Relaxed structures from a DFT study of K on Si's site in GeSi3 (P-4m2)

They can include metastable forms and reference structures, such as a clean host or a free molecule. Learned potentials proposed many of the starting structures, and made any amorphous part.

A periodic cell (Ge12KSi35, charge -1), relaxed in r2SCAN with forces of up to 0.14 eV/Å left:
48
Lattice="-3.8855 -7.7711 -5.4926 3.8855 -7.7711 5.4926 -7.7711 3.8855 5.4926" pbc="T T T"
K -3.816 -5.82 -3.046
Si -6.76 -5.824 -2.16
Si -1.953 -11.663 -1.531
Si -5.875 -7.824 -1.377
Si -1.873 -7.836 -1.345
Si -5.899 -3.828 -1.348
Si -1.898 -3.799 -1.326
Ge -3.871 -7.781 -0.026
Ge -7.837 -3.826 0.012
Ge -3.897 -3.846 0.005
Si -3.87 -9.746 1.327
Si -7.774 -5.816 1.339
Si -0.006 -5.819 1.301
Si 0.009 -9.953 1.365
Si -3.876 -5.827 1.362
Si -7.782 -1.869 1.376
Si -3.872 -1.911 1.403
Si 0.051 -1.672 1.383
Si -5.812 -9.753 2.64
Si -1.939 -9.759 2.69
Si 1.888 -5.86 2.672
Si -9.683 -5.762 2.713
Si -5.832 -5.819 2.676
Si -1.917 -5.833 2.69
Si -5.856 -1.925 2.708
Si -1.905 -1.904 2.686
Si -8.696 -1.908 3.498
Si -5.804 -11.681 3.973
Si -5.811 -7.806 3.958
Si -1.93 -7.791 4.005
Si 1.914 -7.802 3.98
Si -5.846 -3.89 4.026
Si -1.931 -3.88 4.005
Si -5.842 0.018 4.034
Ge -7.766 -11.432 5.282
Ge -7.765 -7.975 5.295
Ge -3.895 -7.774 5.398
Ge 0.013 -7.802 5.415
Ge -3.895 -3.9 5.417
Ge 0.023 -3.889 5.387
Ge -7.732 -4.011 5.524
Ge -3.929 -0.038 5.496
Ge -7.737 0.167 5.523
Si -3.912 -5.847 6.809
Si -0.048 -5.839 6.762
Si -3.927 -2.009 6.871
Si -1.95 -5.861 8.123
Si -5.831 -5.897 8.167

A periodic cell (Ge12KSi35, charge -3), relaxed in HSE06:
48
Lattice="-3.8855 -7.7711 -5.4926 3.8855 -7.7711 5.4926 -7.7711 3.8855 5.4926" pbc="T T T"
K -3.839 -5.785 -3.033
Si -6.805 -5.806 -2.114
Si -1.864 -11.613 -1.469
Si -5.874 -7.821 -1.394
Si -1.873 -7.833 -1.362
Si -5.885 -3.795 -1.365
Si -1.868 -3.789 -1.358
Ge -3.875 -7.779 -0.018
Ge -7.851 -3.825 -0.026
Ge -3.868 -3.824 -0.02
Ge 0.032 -7.837 0.058
Si -0.015 -9.852 1.32
Si -7.773 -5.805 1.325
Si -3.857 -5.794 1.347
Si 0.032 -5.818 1.341
Si -7.794 -1.855 1.338
Si 0.054 -1.787 1.321
Si -3.906 -9.733 1.371
Si -3.868 -1.896 1.398
Si -5.852 -9.72 2.712
Si -1.94 -9.701 2.692
Si 1.89 -9.735 2.677
Si -9.708 -5.796 2.703
Si -5.815 -5.787 2.664
Si -1.906 -5.809 2.706
Si -5.869 -1.906 2.69
Si -1.886 -1.923 2.671
Si 1.912 -5.849 2.757
Si -8.69 -1.91 3.469
Si -5.887 -11.687 4.01
Si -1.945 -7.76 4.031
Si 2.002 -7.828 4.033
Si -5.896 -7.729 3.99
Si -5.864 -3.854 4.024
Si -1.936 -3.857 4.032
Si -5.845 0.036 4.019
Ge 0.041 -7.785 5.402
Ge -3.937 -7.736 5.388
Ge -3.909 -3.889 5.438
Ge 0.048 -3.866 5.395
Ge -7.769 -11.436 5.477
Ge -7.753 -7.97 5.466
Ge -3.933 -0.045 5.493
Ge -7.72 0.095 5.544
Si -3.935 -5.838 6.835
Si -0.03 -5.828 6.761
Si -3.939 -1.993 6.894
Si -1.942 -5.818 8.123

A periodic cell (Ge12KSi35, charge +3), relaxed in HSE06:
48
Lattice="-3.8855 -7.7711 -5.4926 3.8855 -7.7711 5.4926 -7.7711 3.8855 5.4926" pbc="T T T"
K -3.904 -5.742 -3.716
Si -6.515 -5.829 -2.314
Si -2.007 -11.653 -1.493
Si -5.857 -7.83 -1.352
Si -1.939 -7.846 -1.352
Si -5.851 -3.825 -1.363
Si -1.949 -3.812 -1.358
Ge -3.886 -11.627 -0.026
Ge -3.892 -7.743 0.015
Ge -7.809 -3.903 0.047
Ge -3.89 -3.893 0.015
Si -0.02 -9.781 1.433
Si -3.897 -9.707 1.365
Si -7.737 -5.853 1.396
Si -3.858 -5.818 1.394
Si -0.017 -5.837 1.391
Si -7.673 -1.922 1.372
Si -3.861 -1.949 1.389
Si 0.003 -1.88 1.418
Si -5.827 -9.717 2.704
Si -1.983 -9.706 2.721
Si -9.695 -5.803 2.681
Si -5.79 -5.807 2.711
Si -1.934 -5.828 2.74
Si -1.945 -1.948 2.731
Si -5.759 -1.947 2.766
Si -9.064 -1.945 3.207
Si -5.766 -11.662 4.018
Si -5.732 -7.773 4.015
Si 1.87 -7.787 4.002
Si -1.933 -7.772 4.061
Si -5.802 -3.9 4.077
Si -1.931 -3.889 4.067
Si -5.817 0.008 4.07
Ge -7.754 -7.379 5.121
Ge -3.856 -7.759 5.481
Ge -0.006 -7.823 5.465
Ge -7.731 -3.907 5.491
Ge -3.866 -3.887 5.467
Ge -7.744 0.007 5.493
Ge -3.928 -0.035 5.535
Si -3.893 -5.823 6.843
Si -0.081 -5.842 6.785
Si -3.892 -1.984 6.893
Si -5.816 -5.859 8.168
Si -1.969 -5.853 8.193
Si -5.836 -1.956 8.194
Ge -3.887 -4.207 10.664

A periodic cell (Ge12KSi35, charge -1, net moment 2 μB), relaxed in HSE06:
48
Lattice="-3.8855 -7.7711 -5.4926 3.8855 -7.7711 5.4926 -7.7711 3.8855 5.4926" pbc="T T T"
Si -1.966 -5.91 -2.773
Si -6.597 -5.907 -2.128
Si -1.951 -11.688 -1.491
Si -1.853 -7.808 -1.413
Si -1.875 -3.972 -1.443
Si -5.794 -7.908 -1.322
Si -5.82 -3.876 -1.292
Ge -3.834 -11.696 0.006
Ge -3.796 -7.809 0.001
Ge -11.573 -3.869 -0.004
Ge -3.791 -3.917 -0.011
Ge -7.761 -3.894 0.085
K -0.71 -12.872 1.323
Si -3.85 -9.755 1.4
Si 0.038 -9.684 1.435
Si -7.706 -5.889 1.411
Si -3.817 -5.851 1.376
Si 0.031 -5.795 1.43
Si -3.835 -1.999 1.422
Si 0.059 -1.896 1.367
Si -7.761 -1.969 1.513
Si -5.786 -9.814 2.75
Si -5.744 -5.881 2.736
Si -9.673 -5.843 2.719
Si -1.872 -1.995 2.727
Si -1.92 -9.766 2.768
Si -1.905 -5.877 2.769
Si 1.954 -5.918 2.786
Si -5.774 -2.008 2.774
Si -5.698 -7.852 4.033
Si -5.771 -11.742 4.092
Si 2.005 -7.851 4.112
Si -1.906 -7.826 4.115
Si -5.797 -3.948 4.107
Si -1.896 -3.933 4.094
Si -5.793 -0.064 4.106
Ge -7.692 -6.889 4.813
Ge -3.844 -7.846 5.544
Ge 0.059 -7.848 5.504
Ge -3.849 -3.935 5.503
Ge -7.732 -3.85 5.535
Ge -7.748 0.016 5.508
Ge -3.869 -0.103 5.557
Si -3.9 -5.879 6.885
Si -0.07 -5.896 6.885
Si -3.88 -2.04 6.95
Si -5.806 -5.898 8.247
Si -1.971 -5.9 8.24

A periodic cell (Ge12KSi35, charge -1), relaxed in HSE06 with forces of up to 0.10 eV/Å left:
48
Lattice="-3.8855 -7.7711 -5.4926 3.8855 -7.7711 5.4926 -7.7711 3.8855 5.4926" pbc="T T T"
Si -2.02 -5.879 -2.759
Si -6.621 -5.913 -2.116
Si -1.967 -11.697 -1.51
Si -1.852 -7.781 -1.42
Si -1.851 -3.993 -1.408
Si -5.786 -7.914 -1.325
Si -5.845 -3.877 -1.276
Ge -3.837 -11.703 0.008
Ge -3.789 -7.814 0.003
Ge -3.795 -3.91 -0.009
Ge -7.796 -3.862 0.096
Si 0.064 -1.847 1.332
K -0.759 -12.857 1.388
Si -3.847 -9.758 1.401
Si 0.05 -9.685 1.407
Si -7.715 -5.87 1.409
Si -3.813 -5.85 1.372
Si 0.04 -5.802 1.42
Si -3.84 -1.998 1.428
Si -7.795 -1.956 1.531
Si -5.786 -9.827 2.749
Si -5.739 -5.871 2.724
Si -9.689 -5.822 2.717
Si -1.857 -1.994 2.716
Si -1.913 -9.777 2.754
Si 1.954 -5.95 2.779
Si -1.899 -5.889 2.764
Si -5.786 -1.994 2.769
Si -5.673 -7.849 4.018
Si -5.802 -11.754 4.103
Si 2.034 -7.903 4.085
Si -1.895 -7.839 4.111
Si -5.782 -3.938 4.098
Si -1.892 -3.935 4.082
Si -5.793 -0.068 4.116
Ge -7.697 -7.024 4.864
Ge -7.711 -11.522 5.495
Ge 0.085 -7.867 5.479
Ge -7.723 -3.852 5.516
Ge -3.839 -3.926 5.503
Ge -7.733 0.04 5.541
Ge -3.83 -7.838 5.552
Ge -3.862 -0.087 5.553
Si -3.879 -5.872 6.888
Si -0.061 -5.92 6.866
Si -3.876 -2.026 6.95
Si -5.795 -5.936 8.235
Si -1.941 -5.91 8.246

A periodic cell (Ge12KSi35, charge +2, net moment 1 μB), relaxed in DD-RSH-CAM:
48
Lattice="-3.8855 -7.7711 -5.4926 3.8855 -7.7711 5.4926 -7.7711 3.8855 5.4926" pbc="T T T"
K -3.737 -5.859 -3.4
Si -6.52 -5.807 -2.331
Si -2 -11.652 -1.509
Si -5.862 -7.814 -1.371
Si -5.854 -3.81 -1.382
Si -1.939 -3.799 -1.357
Si -1.908 -7.847 -1.345
Ge -3.886 -7.737 -0.002
Ge -7.821 -3.907 0.012
Ge -3.892 -3.886 0.009
Si -0.026 -9.84 1.415
Si -3.902 -9.705 1.354
Si -7.74 -5.854 1.379
Si -3.87 -5.817 1.4
Si -0.026 -5.832 1.362
Si -7.674 -1.933 1.37
Si -3.84 -1.937 1.382
Si 0.025 -1.816 1.406
Si -5.837 -9.715 2.681
Si -1.98 -9.697 2.705
Si -9.68 -5.794 2.685
Si -5.809 -5.822 2.713
Si -1.935 -5.819 2.73
Si -5.756 -1.95 2.721
Si -1.921 -1.929 2.711
Si -8.862 -1.928 3.353
Si -5.797 -11.66 3.991
Si -5.778 -7.788 4.011
Si -1.943 -7.765 4.049
Si 1.858 -7.78 3.978
Si -5.821 -3.894 4.049
Si -1.937 -3.874 4.047
Si -5.829 0.003 4.037
Ge -7.784 -7.63 5.238
Ge -3.884 -3.887 5.447
Ge -0.002 -3.852 5.443
Ge -3.881 -7.773 5.463
Ge -0.012 -7.806 5.457
Ge -7.73 -3.94 5.504
Ge -7.747 0.048 5.487
Ge -3.937 -0.038 5.51
Si -3.923 -5.83 6.83
Si -0.104 -5.823 6.789
Si -3.915 -1.985 6.882
Si -5.837 -5.857 8.165
Si -2.004 -5.847 8.171
Si -5.864 -1.948 8.175
Ge -3.913 -4.037 10.708

A periodic cell (Ge12KSi35, charge +1), relaxed in DD-RSH-CAM:
48
Lattice="-3.8855 -7.7711 -5.4926 3.8855 -7.7711 5.4926 -7.7711 3.8855 5.4926" pbc="T T T"
K -3.842 -5.842 -3.082
Si -6.67 -5.831 -2.254
Si -1.959 -11.661 -1.517
Si -5.889 -7.835 -1.364
Si -5.899 -3.821 -1.359
Si -1.868 -7.844 -1.338
Si -1.895 -3.788 -1.329
Ge -3.878 -7.754 -0.023
Ge -7.842 -3.858 0.022
Ge -3.896 -3.875 -0.004
Si -3.875 -9.73 1.325
Si -0.012 -5.829 1.336
Si 0.001 -9.941 1.38
Si -7.756 -5.833 1.36
Si -3.876 -5.822 1.381
Si -7.708 -1.887 1.352
Si -3.851 -1.927 1.383
Si 0.049 -1.714 1.381
Si -5.808 -9.723 2.649
Si -1.951 -9.738 2.684
Si -9.678 -5.78 2.699
Si -5.823 -5.814 2.693
Si -1.926 -5.826 2.701
Si 1.894 -5.846 2.681
Si -5.791 -1.936 2.71
Si -1.905 -1.918 2.687
Si -8.833 -1.914 3.355
Si -5.802 -11.657 3.975
Si -5.801 -7.791 3.979
Si -1.932 -7.783 4.011
Si 1.898 -7.787 3.986
Si -5.832 -3.89 4.037
Si -1.931 -3.875 4.016
Si -5.831 0.016 4.03
Ge -7.764 -7.935 5.296
Ge -3.885 -7.756 5.412
Ge -0.001 -7.809 5.427
Ge -3.883 -3.883 5.426
Ge 0.016 -3.873 5.402
Ge -7.713 -3.998 5.531
Ge -3.945 -0.048 5.52
Ge -7.719 0.122 5.522
Si -3.924 -5.829 6.815
Si -0.099 -5.833 6.761
Si -3.918 -1.999 6.89
Si -1.993 -5.845 8.144
Si -5.834 -5.877 8.168
Ge -3.887 -3.736 10.768

A periodic cell (Ge12KSi35, net moment 1 μB), relaxed in DD-RSH-CAM:
48
Lattice="-3.8855 -7.7711 -5.4926 3.8855 -7.7711 5.4926 -7.7711 3.8855 5.4926" pbc="T T T"
K -3.656 -5.846 -3.034
Si -6.568 -5.822 -2.323
Si -1.963 -11.657 -1.529
Si -5.876 -7.823 -1.374
Si -5.893 -3.827 -1.353
Si -1.844 -7.844 -1.32
Si -1.884 -3.799 -1.33
Ge -3.864 -7.763 -0.025
Ge -3.884 -3.863 0
Ge -7.852 -3.85 0.005
Si -3.881 -9.734 1.324
Si -0.013 -5.846 1.296
Si 0 -10.014 1.395
Si -7.781 -5.821 1.357
Si -3.88 -5.823 1.377
Si -7.783 -1.89 1.371
Si -3.874 -1.921 1.396
Si 0.049 -1.663 1.387
Si -5.82 -9.719 2.636
Si -1.953 -9.752 2.688
Si -9.691 -5.759 2.723
Si -5.838 -5.805 2.683
Si -1.916 -5.826 2.689
Si -5.85 -1.927 2.698
Si -1.91 -1.901 2.674
Si -8.606 -1.916 3.55
Si -5.824 -11.649 3.967
Si -5.828 -7.787 3.967
Si -1.941 -7.782 4.006
Si 1.886 -7.774 3.972
Si -5.866 -3.881 4.029
Si -1.938 -3.868 4
Si -5.858 0.024 4.023
Ge -7.794 -11.442 5.282
Ge -7.783 -8.041 5.302
Ge -3.905 -7.784 5.398
Ge -0.01 -7.805 5.427
Ge -3.901 -3.889 5.406
Ge 0.008 -3.874 5.392
Ge -3.951 -0.024 5.494
Ge -7.732 0.152 5.532
Ge -7.718 -4.069 5.566
Si -3.944 -5.841 6.799
Si -0.117 -5.826 6.769
Si -3.927 -1.989 6.86
Si -2.02 -5.839 8.14
Si -5.889 -1.952 8.15
Si -5.84 -5.889 8.184

A periodic cell (Ge12KSi35, charge -1), relaxed in DD-RSH-CAM:
48
Lattice="-3.8855 -7.7711 -5.4926 3.8855 -7.7711 5.4926 -7.7711 3.8855 5.4926" pbc="T T T"
Si -2.05 -5.869 -2.792
Si -6.794 -5.899 -2.02
Si -1.955 -11.697 -1.509
Si -5.778 -7.882 -1.37
Si -1.844 -7.76 -1.435
Si -1.865 -3.996 -1.415
Si -5.863 -3.875 -1.279
Ge -3.834 -11.701 0.002
Ge -3.79 -7.808 -0.018
Ge -3.81 -3.901 -0.014
Ge -7.788 -3.825 0.118
Si -3.841 -9.749 1.393
Si 0.058 -9.722 1.412
Si -7.708 -5.856 1.395
Si -3.81 -5.852 1.367
Si 0.039 -5.821 1.415
Si -3.834 -1.991 1.428
Si 0.083 -1.855 1.355
K -0.855 -12.951 1.492
Si -7.802 -1.925 1.554
Si -5.782 -9.82 2.737
Si -1.911 -9.779 2.75
Si -5.74 -5.852 2.713
Si -9.661 -5.81 2.726
Si -1.85 -1.989 2.712
Si -1.897 -5.893 2.759
Si 1.956 -5.95 2.777
Si -5.782 -1.979 2.764
Si -5.647 -7.836 3.994
Si -5.764 -11.744 4.091
Si 2.042 -7.899 4.08
Si -1.892 -7.839 4.1
Si -5.762 -3.924 4.086
Si -1.883 -3.934 4.063
Si -5.792 -0.063 4.111
Ge -7.671 -7.177 4.949
Ge -7.676 -11.538 5.476
Ge 0.091 -7.863 5.469
Ge -7.71 -3.882 5.499
Ge -3.824 -3.911 5.502
Ge -3.846 -0.077 5.535
Ge -7.74 0.032 5.534
Ge -3.822 -7.821 5.559
Si -3.877 -5.853 6.894
Si -0.07 -5.92 6.859
Si -3.877 -2.017 6.955
Si -5.789 -5.937 8.236
Si -1.934 -5.907 8.241

A periodic cell (Ge12KSi35, charge -2, net moment 1 μB), relaxed in DD-RSH-CAM:
48
Lattice="-3.8855 -7.7711 -5.4926 3.8855 -7.7711 5.4926 -7.7711 3.8855 5.4926" pbc="T T T"
K -3.836 -5.801 -3.022
Si -6.805 -5.807 -2.1
Si -1.913 -11.626 -1.499
Si -5.874 -7.82 -1.383
Si -1.873 -7.828 -1.351
Si -5.883 -3.8 -1.355
Si -1.885 -3.788 -1.34
Ge -3.874 -7.775 -0.013
Ge -7.842 -3.82 -0.004
Ge -3.879 -3.823 0.004
Ge 0.036 -7.869 0.057
Si -7.771 -5.807 1.334
Si 0.008 -5.812 1.326
Si -0.003 -9.911 1.352
Si -3.886 -9.731 1.362
Si -3.865 -5.802 1.366
Si -7.798 -1.853 1.366
Si -3.868 -1.894 1.416
Si 0.059 -1.712 1.356
Si -5.835 -9.728 2.681
Si -1.936 -9.719 2.7
Si -9.691 -5.771 2.711
Si -5.825 -5.791 2.676
Si -1.91 -5.812 2.707
Si 1.892 -5.843 2.723
Si -5.864 -1.907 2.7
Si -1.888 -1.908 2.682
Si -8.681 -1.902 3.503
Si -5.84 -11.679 3.986
Si -5.853 -7.758 3.972
Si -1.938 -7.765 4.021
Si 1.948 -7.805 4.005
Si -5.862 -3.859 4.024
Si -1.935 -3.859 4.02
Si -5.847 0.034 4.022
Ge -7.769 -11.425 5.374
Ge -7.762 -7.98 5.383
Ge 0.023 -7.784 5.421
Ge -3.919 -7.746 5.399
Ge -3.906 -3.885 5.431
Ge 0.032 -3.868 5.4
Ge -3.937 -0.041 5.5
Ge -7.727 0.142 5.541
Si -3.927 -5.833 6.829
Si -0.029 -5.822 6.777
Si -3.939 -1.996 6.894
Si -1.948 -5.832 8.124
Si -5.858 -5.867 8.175

A periodic cell (Ge12KSi35, charge -3), relaxed in DD-RSH-CAM:
48
Lattice="-3.8855 -7.7711 -5.4926 3.8855 -7.7711 5.4926 -7.7711 3.8855 5.4926" pbc="T T T"
K -3.838 -5.784 -3.02
Si -6.807 -5.804 -2.108
Si -1.862 -11.613 -1.473
Si -5.871 -7.821 -1.402
Si -1.876 -7.835 -1.366
Si -5.881 -3.792 -1.371
Si -1.87 -3.787 -1.366
Ge -3.875 -7.78 -0.015
Ge -7.851 -3.828 -0.028
Ge -3.866 -3.824 -0.017
Ge 0.032 -7.841 0.058
Si -0.019 -9.862 1.323
Si -7.773 -5.806 1.332
Si 0.034 -5.819 1.343
Si -7.802 -1.856 1.34
Si 0.051 -1.78 1.326
Si -3.908 -9.733 1.377
Si -3.854 -5.793 1.354
Si -3.873 -1.896 1.405
Si -5.855 -9.72 2.711
Si -1.941 -9.699 2.693
Si 1.889 -9.734 2.674
Si -9.71 -5.798 2.703
Si -5.813 -5.787 2.665
Si -1.902 -5.808 2.707
Si -5.874 -1.906 2.69
Si -1.888 -1.924 2.669
Si 1.912 -5.849 2.757
Si -8.687 -1.911 3.477
Si -5.887 -11.686 4.004
Si -1.945 -7.758 4.026
Si 2.006 -7.827 4.027
Si -5.896 -7.73 3.983
Si -5.863 -3.853 4.019
Si -1.935 -3.856 4.026
Si -5.849 0.037 4.012
Ge 0.044 -7.786 5.4
Ge -3.938 -7.736 5.388
Ge -3.908 -3.89 5.438
Ge 0.049 -3.865 5.395
Ge -7.766 -11.424 5.479
Ge -7.75 -7.985 5.467
Ge -3.934 -0.043 5.491
Ge -7.723 0.097 5.545
Si -3.934 -5.838 6.842
Si -0.026 -5.829 6.763
Si -3.941 -1.993 6.895
Si -1.939 -5.817 8.123

A periodic cell (Ge12KSi35, charge +3), relaxed in DD-RSH-CAM:
48
Lattice="-3.8855 -7.7711 -5.4926 3.8855 -7.7711 5.4926 -7.7711 3.8855 5.4926" pbc="T T T"
K -3.903 -5.743 -3.714
Si -6.516 -5.829 -2.314
Si -2.008 -11.656 -1.498
Si -5.853 -7.829 -1.359
Si -1.942 -7.848 -1.358
Si -5.847 -3.825 -1.372
Si -1.952 -3.811 -1.364
Ge -3.886 -11.626 -0.026
Ge -3.892 -7.742 0.017
Ge -7.803 -3.905 0.046
Ge -3.891 -3.893 0.018
Si -0.02 -9.784 1.441
Si -3.898 -9.706 1.37
Si -7.735 -5.856 1.4
Si -3.858 -5.817 1.402
Si -0.019 -5.836 1.394
Si -7.676 -1.922 1.374
Si -3.863 -1.95 1.398
Si 0.003 -1.876 1.426
Si -5.828 -9.718 2.702
Si -1.984 -9.704 2.72
Si -9.692 -5.805 2.681
Si -5.79 -5.808 2.714
Si -1.933 -5.827 2.741
Si -1.944 -1.948 2.731
Si -5.763 -1.946 2.768
Si -9.065 -1.945 3.207
Si -5.761 -11.66 4.013
Si -5.729 -7.776 4.011
Si 1.867 -7.786 3.998
Si -1.933 -7.771 4.055
Si -5.805 -3.9 4.073
Si -1.931 -3.888 4.061
Si -5.817 0.011 4.066
Ge -7.753 -7.38 5.12
Ge -3.853 -7.757 5.482
Ge -0.009 -7.827 5.467
Ge -7.734 -3.911 5.493
Ge -3.866 -3.887 5.466
Ge -7.746 0.011 5.493
Ge -3.926 -0.038 5.534
Si -3.892 -5.821 6.85
Si -0.079 -5.842 6.787
Si -3.894 -1.985 6.899
Si -5.815 -5.859 8.168
Si -1.966 -5.852 8.192
Si -5.838 -1.957 8.193
Ge -3.885 -4.205 10.661

A periodic cell (Ge12KSi35, charge -1, net moment 2 μB), relaxed in DD-RSH-CAM:
48
Lattice="-3.8855 -7.7711 -5.4926 3.8855 -7.7711 5.4926 -7.7711 3.8855 5.4926" pbc="T T T"
Si -1.977 -5.911 -2.784
Si -6.61 -5.906 -2.116
Si -1.953 -11.69 -1.495
Si -1.879 -3.975 -1.451
Si -1.855 -7.807 -1.422
Si -5.79 -7.908 -1.333
Si -5.82 -3.876 -1.296
Ge -3.836 -11.696 0.006
Ge -3.796 -7.809 0
Ge -11.567 -3.853 0.006
Ge -3.79 -3.916 -0.009
Ge -7.761 -3.894 0.086
K -0.722 -12.862 1.33
Si -3.849 -9.754 1.404
Si 0.037 -9.685 1.441
Si -7.703 -5.891 1.413
Si -3.818 -5.851 1.382
Si 0.03 -5.793 1.436
Si -3.834 -1.998 1.429
Si 0.063 -1.891 1.369
Si -7.763 -1.969 1.52
Si -5.788 -9.819 2.747
Si -5.744 -5.884 2.739
Si -9.67 -5.844 2.718
Si -1.867 -1.996 2.724
Si -1.92 -9.767 2.768
Si -1.906 -5.879 2.77
Si 1.954 -5.921 2.789
Si -5.774 -2.009 2.774
Si -5.694 -7.86 4.028
Si -5.769 -11.742 4.088
Si 2.013 -7.852 4.115
Si -1.904 -7.828 4.111
Si -5.798 -3.949 4.101
Si -1.896 -3.933 4.086
Si -5.791 -0.064 4.1
Ge -7.689 -6.89 4.813
Ge -3.842 -7.847 5.546
Ge 0.062 -7.849 5.503
Ge -3.848 -3.934 5.502
Ge -7.734 -3.849 5.533
Ge -7.749 0.018 5.505
Ge -3.866 -0.103 5.554
Si -3.899 -5.878 6.89
Si -0.067 -5.896 6.889
Si -3.883 -2.04 6.953
Si -5.804 -5.898 8.248
Si -1.969 -5.9 8.241

A periodic cell (Ge12KSi35, charge -1), relaxed in DD-RSH-CAM with forces of up to 0.10 eV/Å left:
48
Lattice="-3.8855 -7.7711 -5.4926 3.8855 -7.7711 5.4926 -7.7711 3.8855 5.4926" pbc="T T T"
Si -2.043 -5.879 -2.778
Si -6.771 -5.909 -2.016
Si -1.962 -11.713 -1.505
Si -5.774 -7.898 -1.361
Si -1.851 -7.776 -1.431
Si -1.872 -3.996 -1.423
Si -5.857 -3.878 -1.275
Ge -3.833 -11.709 0.008
Ge -3.791 -7.813 -0.008
Ge -3.807 -3.904 -0.006
Ge -7.789 -3.827 0.111
Si -3.839 -9.755 1.393
Si 0.054 -9.695 1.393
Si -7.707 -5.856 1.394
Si -3.81 -5.855 1.374
Si 0.038 -5.804 1.415
Si -3.842 -1.991 1.429
Si 0.074 -1.847 1.35
K -0.858 -12.887 1.495
Si -7.799 -1.925 1.544
Si -5.778 -9.83 2.733
Si -1.909 -9.784 2.747
Si -5.741 -5.861 2.718
Si -9.664 -5.824 2.724
Si -1.855 -1.996 2.716
Si 1.956 -5.955 2.765
Si -1.897 -5.895 2.764
Si -5.786 -1.987 2.772
Si -5.646 -7.852 3.995
Si -5.772 -11.748 4.097
Si 2.036 -7.9 4.079
Si -1.888 -7.847 4.096
Si -5.762 -3.93 4.089
Si -1.88 -3.938 4.069
Si -5.792 -0.07 4.112
Ge -7.676 -7.155 4.92
Ge -7.687 -11.508 5.479
Ge 0.087 -7.861 5.474
Ge -7.713 -3.855 5.491
Ge -3.824 -3.915 5.501
Ge -3.847 -0.075 5.532
Ge -7.743 0.044 5.525
Ge -3.818 -7.819 5.555
Si -3.869 -5.858 6.892
Si -0.059 -5.921 6.871
Si -3.872 -2.015 6.949
Si -5.786 -5.934 8.223
Si -1.925 -5.913 8.251
